We ran DD-PBE0 on HSE06 geometries on a nearest-neighbor Zr_Si–V_Si pair in quartz (SiO2) (P3_221, #154) (charge -1, spin 1/2, about C1 symmetry, nucleus: O with 1 Si at 1.59 Å and 1 Zr at 2.10 Å, part of the defect, 2.66 Å from the atom with the most spin) and found that its ¹⁷O hyperfine coupling (Axx + Ayy + Azz)/3 is -6.61 MHz, its ¹⁷O axial hyperfine parameter b with A∥ = a + 2b is -3.56 MHz, its ¹⁷O quadrupole coupling constant is -3.89 MHz and its Voronoi spin population of the atom is 0.017 electrons. We ran DD-PBE0 on HSE06 geometries on interstitial Fe in monoclinic HfO2 (P21/c) (charge +2, spin 2, about Ci symmetry, nucleus: O with 4 Hf at 2.17 to 2.24 Å, 3.09 Å from the atom with the most spin, mean of 2 alike) and found that its ¹⁷O hyperfine coupling (Axx + Ayy + Azz)/3 is -0.14 MHz, its ¹⁷O axial hyperfine parameter b with A∥ = a + 2b is -0.48 MHz, its ¹⁷O quadrupole coupling constant is -0.69 MHz and its Voronoi spin population of the atom is 0.002 electrons.